Simulation summary

With DFT-PBE, we obtain for orthorhombic Zr2O3S (Pmm2) (-2% biaxial strain in the (001) plane) a mean electron mass of 0.64 electron masses.